Q: What does HSE06 on r2SCAN geometries give for an O atom (bonded to 1 In, 1 Ga and 2 Zn; 2.85 Å from the defect) at interstitial H (charge -1; as H on metal; nearest metals Zn at 1.8 Å, In at 1.8 Å, Zn at 3.0 Å, Ga at 3.0 Å and In at 3.0 Å) in amorphous In-Ga-Zn oxide (In:Ga:Zn = 2:1:2) (remark: such values missed their lab check; a learned potential made the glass; usually not the lowest form at this charge; includes a lasting rearrangement of the glass)?
A: The ¹⁷O quadrupole coupling constant (C_Q) is -1.49 MHz.

Task: estimate the optB88-vdW//r2SCAN+rVV10 result for bis(ethylcyclopentadienyl)ruthenium adsorbed on a full inhibitor layer of (dimethylamino)trimethylsilane (bound by SiMe3(NMe2) + H* → SiC3H9* + C2H7N; 2.0 per nm²), less one molecule per cell, on β-Si3N4(0001) with 6.0 OH/nm² and 6.0 NH/nm² (1.50 nm² surface unit cell) (remark: not checked against measurements; the slab has a lower form).
Answer: adsorption energy for molecular (undissociated) adsorption, negative if favorable -1.39 eV

Q: What does r2SCAN+rVV10//rev-vdW-DF2 give for CHC(CH)CH* → CHCCH* + CH* on the Si-terminated (10-11) surface of hexagonal MoSi2 (remark: not checked against measurements)?
A: The ΔE of reaction with adsorbates at infinite separation is -0.12 eV.

Task: estimate the DFT (r2SCAN) result for an O atom (bonded to 3 Ga; 2.68 Å from the defect) (the higher in shift of 2 such) at an O vacancy holding one H (charge -1; as H on metal; the missing O was bonded to 3 Ga; nearest metals Ga at 1.6 Å, Ga at 1.6 Å, Ga at 2.1 Å, Ga at 3.3 Å and Ga at 3.4 Å) in amorphous Ga2O3 (a-Ga2O3) (remark: not checked against measurements; a learned potential made the glass; metals trap two of the electrons, and in HSE06 such forms are almost never as stable as charge +1; without the cell's charged background, about 0.2 eV higher per unit of positive charge; with the core hole its sign may differ).
Answer: initial-state ΔBE(O 1s) vs. the O mean in the defect-free film 0.10 eV and initial-state oxygen 1s core-electron binding energy minus that of the same atom without the defect -0.04 eV

Task: estimate the DFT (r2SCAN) result for lanthanum on the magnesium site in sellaite (MgF2).
Answer: number of unpaired electrons (q = +1) 0.0 and number of unpaired electrons (q = 0) 1

Task: estimate the r2SCAN-D4//ωB97X-D3(BJ) result for the gas-phase dissociative electron attachment e⁻ + MoCl5(SMe) → MoCl5⁻ + SMe (remark: not checked against measurements).
Answer: thermodynamic energy threshold E_thr at 0 K -3.05 eV

Task: estimate the DFT (r2SCAN) result for titanium diffusing by the vacancy mechanism in CuAl2 (space group I4/mcm) (Al-site substitutional–vacancy pair, vacancy also on the Al site) (remark: not checked against measurements; activation energies built on it missed their lab check).
Answer: in-plane migration barrier, (110) plane 1.45 eV, upper-bound activation energy for migration in three dimensions 2.64 eV and highest transition-state energy among the impurity hops, referenced to the ground-state impurity–vacancy complex 1.45 eV

Task: estimate the rev-vdW-DF2//r2SCAN+rVV10 result for the reaction O-H* + Ru(EtCp)2 → O-Ru(EtCp)* + EtCpH (Ru(EtCp)2 = bis(ethylcyclopentadienyl)ruthenium) at a full inhibitor layer of hexamethyldisilazane (bound by SiMe3(NHSiMe3) + H* → SiC3H9* + SiC3H11N; 0.7 per nm²) on model SiOCH: methylated a-SiO2, 2.8 Si-CH3 nm⁻², 1.4 OH nm⁻² (1.45 nm² surface unit cell) (remark: not checked against measurements; one patch of a glass that a learned potential made; the slab may have a lower form).
Answer: energy of the transition state with respect to the separated reactants 1.81 eV, surface reaction barrier starting from the adsorbed state 2.46 eV, increase in TS energy caused by the inhibitor, relative to the uninhibited surface, each at its best site 0.61 eV, reaction energy before product desorption, relative to the separated reactants 0.98 eV and energy of the separated products relative to the separated reactants 2.55 eV

Task: estimate the ωB97M-V/SMD//B3LYP-D4 with 12 explicit outer waters result for the aqueous-phase ligand substitution step [Zn(H2O)6]²⁺ + C2H4N4 ⇄ [Zn(C2H4N4)(H2O)5]²⁺ + H2O (ligand, in any protonation state: 3-amino-1,2,4-triazole) (remark: this method missed its lab check; the method's mean absolute error on like measurements is 1.8 log units).
Answer: log10 K_assoc at T = 25 °C 4.3 and ΔrG⦵(25 °C) -24.4 kJ mol⁻¹

Task: estimate the DFT (r2SCAN) result for monoclinic (P21/c) ZrO2 with Ga on 12.5% of the cation sites and compensating vacancies on 3.12% of the O sites (clamped to the polar phase's (111) plane at +2% biaxial strain, in its own lowest orientation, one quasi-random Zr28Ga4O62 cell) (remark: not checked against measurements).
Answer: smallest pseudocubic lattice constant 4.963 Å, median of the three pseudocubic lattice parameters 5.181 Å and length of the longest pseudocubic cell edge 5.317 Å

Q: What does DFT (r2SCAN) give for a Zn atom (bonded to 4 O; 3.78 Å from the defect) at interstitial H (charge +1; as a hydroxyl; nearest metals Zn at 2.5 Å, In at 2.7 Å, Ga at 2.8 Å, Ga at 3.0 Å and In at 3.1 Å) in amorphous In-Ga-Zn oxide (In:Ga:Zn = 3:1:2) (remark: not checked against measurements; a learned potential made the glass; the structure isn't a minimum in HSE06; without the cell's charged background, about 0.2 eV higher per unit of positive charge; with the core hole its sign may differ)?
A: The initial-state ΔBE(Zn 1s) vs. the Zn mean in the defect-free film is -0.24 eV and the initial-state zinc 1s core-electron binding energy minus that of the same atom without the defect is 0.02 eV.

Task: estimate the r2SCAN on r2SCAN+rVV10 geometries result for a C atom (in a molecule with no bond to the surface; bonded to 3 H and Si; C-Si 1.84 Å) of intact adsorbed SiMe3Cl on amorphous Al2O3 with 7.2 OH groups/nm² (adsorbed at a surface density of 0.90 × 10¹⁴ per cm²) (remark: one small patch, and a learned potential made the glass; the surface is metastable, as it has a lower form; at best metastable, as a reacted form is lower).
Answer: Bader charge on C in the ground state -0.89 e, final-state Bader charge of C, including the core-hole charge -1.49 e and Bader electron gain ΔN of the adsorbate in response to core ionization (overestimates the transferred charge) 0.10